Simulation summary

crystal; theory; nearest surface Rh distance from adsorbate C [Å]; maximum C-C bond length within the adsorbate [Å]
CH3C(C)CH3 adsorbed on Rh(111); rev-vdW-DF2; 1.97; 1.51